Computed values

Q: What does r²SCAN give for tetragonal TiMo2B2 (space group P4/mbm)?
A: The CIELAB lightness L* is 79, the a* value is 0.00, the CIELAB b* (+ yellow, − blue) is 4 and the chroma in the CIE L*a*b* colour space is 4.

Q: What does r²SCAN give for orthorhombic TaAl (space group Cmmm)?
A: The Ta 5d partial density of states at the Fermi level per eV per Ta atom is 0.48 and the Al 3p partial density of states at the Fermi level per eV per Al atom is 0.087.

Task: estimate the r²SCAN+rVV10 result for monoclinic K3U2ZrS6 (space group C2/m).
Answer: calculated energy gap 0.00 eV

Task: estimate the r²SCAN+U result for BaLa2CoO5 (space group Immm).
Answer: largest sphere-integrated spin magnetic moment 2.49 μ_B

Q: What does r²SCAN shifted to the HSE06 gap give for monoclinic AcRuO4Br (space group C2/m)?
A: The static refractive index n(0) is 2.06, the ε_∞ is 4.23, the index of refraction n for 589 nm light is 2.21, the static electronic birefringence is 0.223, the Δn(589 nm) is 0.303 and the direct absorption onset at α = 1 μm⁻¹ is 2.30 eV.

Q: What does r²SCAN give for cubic Sc4Ir7Ge6 (space group Im-3m)?
A: The EFG V_zz (Sc) is 7.57 ×10²¹ V/m², the quadrupole asymmetry parameter for scandium is 0.00, the absolute value of the nuclear quadrupole coupling constant of scandium is 40.3 MHz, the max. NQR freq. (Sc) is 8.63 MHz, the EFG V_zz (Ge) is -1.55 ×10²¹ V/m² and the quadrupole asymmetry parameter for germanium is 0.00.

Task: estimate the r²SCAN result for tetragonal Ca3ZnIn12 (space group P4/mmm).
Answer: ε_1 at 633 nm -32 and imaginary relative permittivity (2nk) at 633 nm 17

Q: What does r²SCAN give for Sr2CaF7 (space group C2/m)?
A: The calculated E_g^dir is 0.24 eV.

Q: What does r²SCAN give for rhombohedral Mn2Co4AlGe (space group R-3m)?
A: The volume is 11.4 Å³ per atom.

Q: What does r²SCAN shifted to the HSE06 gap give for monoclinic SnNbF6 (space group C2/m)?
A: The n(589 nm) at 27° from c is 1.63, the n_b(589 nm) is 1.66 and the refractive index n at 57° from [100] (λ = 589 nm) is 1.68.

Task: estimate the r²SCAN result for Cs2TiPo3O12 (space group R-3m).
Answer: calculated min. direct gap (incl. SOC) 0.74 eV

Task: estimate the r²SCAN result for ussingite (Na2AlSi3O8(OH)).
Answer: hole effective mass at 4° from [110] 11 m0 and hole effective mass at 9° from [1−10] 15 m0

Task: estimate the r²SCAN+U result for Mn3Ti3Sn2O16 (space group Cm).
Answer: manganese 3d occupation number per atom 4.8, occupied Mn 3d band center relative to the valence band maximum -3.83 eV, titanium 3d occupation number per atom 1.9, occupied Ti 3d band center relative to the valence band maximum -3.33 eV, tin 5s occupation number per atom 0.6 and occupied Sn 5s band center relative to the valence band maximum -6.46 eV

Q: What does r²SCAN+rVV10 give for C10H18N4O3 (space group Cmcm)?
A: The volume is 8.0 Å³ per atom.

Task: estimate the r²SCAN+U+rVV10 result for Ag3CuCl8 (space group C2/m).
Answer: average Bader volume of Ag 17.0 Å³, average Bader volume of Cu 11.3 Å³ and average Bader volume of Cl 27.1 Å³

Task: estimate the r²SCAN result for cubic Sc4NiZn (space group F-43m).
Answer: EFG V_zz (Ni) 8.07 ×10²¹ V/m², quadrupole asymmetry parameter for nickel 0.00, absolute value of the nuclear quadrupole coupling constant of nickel 31.6 MHz, max. NQR freq. (Ni) 15.8 MHz, EFG V_zz (Zn) 0.53 ×10²¹ V/m² and quadrupole asymmetry parameter for zinc 0.00

Q: What does HSE give for monoclinic Cs3RbCd2Ge2 (space group Pm)?
A: The calculated E_g^dir is 0.61 eV and the calculated band gap with SOC is 0.61 eV.

Task: estimate the r²SCAN result for orthorhombic CaSc2Cu4Si4 (space group Immm).
Answer: reflectivity at 450 nm 49 %, reflectivity at 550 nm 50 %, reflectivity at 633 nm 48 % and reflectivity at 650 nm 48 %

Q: What does r²SCAN+rVV10 give for trigonal CsRbSeS (space group P3m1)?
A: The absolute value of the nuclear quadrupole coupling constant of sulfur is 46.0 MHz and the max. NQR freq. (S) is 23.0 MHz.

Q: What does r²SCAN give for tetragonal Ac2Au3Al4Ge (space group P-4m2)?
A: The EFG V_zz (Ac) is -13.1 ×10²¹ V/m², the quadrupole asymmetry parameter for actinium is 0.82, the EFG V_zz (Ge) is -13.0 ×10²¹ V/m², the quadrupole asymmetry parameter for germanium is 0.00, the absolute value of the nuclear quadrupole coupling constant of germanium is 61.7 MHz and the max. NQR freq. (Ge) is 10.3 MHz.

Task: estimate the r²SCAN result for the 121Sb Mössbauer spectrum of tetragonal YRhSbO (space group P4/nmm).
Answer: antimony isomer shift referenced to InSb 1.15 mm/s, nuclear quadrupole coupling constant of antimony 4.12 mm/s, EFG V_zz (Sb) -9.40 ×10²¹ V/m² and quadrupole asymmetry parameter for antimony 0.00

Q: What does r²SCAN give for tetragonal ZrTi2Mo (space group P4/mmm)?
A: The volume is 18.1 Å³ per atom.

Task: estimate the r²SCAN result for tetragonal La2Rh3PdP4 (space group P-4m2).
Answer: mean Bader effective charge Q_B of La 1.61 e, mean Bader effective charge Q_B of Rh -0.37 e, mean Bader effective charge Q_B of Pd -0.26 e and mean Bader effective charge Q_B of P -0.46 e

Task: estimate the r²SCAN result for Ti5NbCo6 (space group Immm).
Answer: N(E_F) 0.68 per eV per atom